Computed values

| Compound | Symmetry | Method | Volume per atom [A^3/atom] |
|---|---|---|---|
| CaPdP | P63/mmc | r2SCAN meta-GGA | 20.0 |